Calculated properties

Compound & Case & Method & Remark & Segregation energy at the preferred site with respect to the substitutional position in bulk Cu (negative = exothermic) [eV] \\
\hline
ruthenium at a Σ = 27 (115)[1-10] symmetrical tilt boundary in an fcc copper bicrystal & area per solute atom of 1.00 nm² & r2SCAN & this method missed its lab check & -0.19 \\